Simulation summary

4H-silicon carbide in P6_3mc, Mg atom occupying a C lattice site (Mg(C)), 4H, C k site, charge state +2, 2 unpaired electrons, off-site Mg, free-carrier scattering neglected, defect concentration 1×10²⁰ cm⁻³, directionally averaged; PBEsol (partly with r²SCAN force constants) + T-matrix and Boltzmann transport (remark: the same calculation in r2SCAN missed its lab check on dopants that give free carriers; leaves out scattering by the defect's spin or reorientation; may not be converged in the phonon mesh; from a small supercell, whose images affect the defect strongly); κ_lat at 300 K with the defects modeled as pure mass disorder 386 W/m-K
ZnInGaO4 in R3m, Er on Zn's site, ordered model, charge +1, no free-carrier scattering, 1e20 defects/cm³, averaged over directions; r²SCAN + T-matrix and Boltzmann transport (remark: this method missed its lab check on dopants that give free carriers; the real, disordered material conducts heat much less well); κ_lat at 300 K with the defects modeled as pure mass disorder 20.0 W/m-K
rock salt magnesium oxide, Nb atom occupying a Mg lattice site (Nb(Mg)), charge state +3, free-carrier scattering neglected, defect concentration 1 × 10²⁰ cm⁻³; HSE06 (partly with r²SCAN force constants) + T-matrix and Boltzmann transport (remark: the same calculation in r2SCAN missed its lab check on dopants that give free carriers); κ_lat at 300 K with the defects modeled as pure mass disorder 45.3 W/m-K
wurtzite aluminum nitride in P6_3mc, Ti atom occupying an Al lattice site (Ti(Al)), direction-averaged, defect charge +1, carrier-phonon scattering not included; HSE06 (partly with r²SCAN force constants) + T-matrix and Boltzmann transport (remark: the same calculation in r2SCAN missed its lab check on dopants that give free carriers; the defect's scattering is probably a little low); κL at 300 K with 1 × 10¹⁷ defects/cm³ 340 W/m-K; phonon thermal conductivity at 300 K and a defect density of 1 × 10¹⁸ cm⁻³ 338 W/m-K; kL (300 K, defect conc. 1e19 cm⁻³) 319 W/m-K; 300 K lattice thermal conductivity at a defect density of 1E20 cm-3 229 W/m-K; phonon thermal conductivity at 300 K and a defect density of 1 × 10²¹ cm⁻³ 98.9 W/m-K
alpha-aluminum oxide, Ir atom occupying an Al lattice site (Ir(Al)), defect conc. 1E20/cm³, charge 0; HSE06 (partly with r²SCAN force constants) + T-matrix and Boltzmann transport (remark: the same calculation in r2SCAN missed its lab check); κL (⊥ c, 300 K) 24.5 W/m-K; c-axis lattice thermal conductivity κL at 300 K 25.3 W/m-K
α-gallium nitride, Ni at an interstitial site (Ni(i)), defect conc. 1E20/cm3, q = +2, 2 unpaired e⁻, excl. free-carrier scattering; r²SCAN + T-matrix and Boltzmann transport (remark: this method missed its lab check on dopants that give free carriers; the defect's scattering is probably a little low; leaves out scattering by the defect's spin or reorientation); κL (⊥ c, 300 K) 121 W/m-K; c-axis lattice thermal conductivity κL at 300 K 114 W/m-K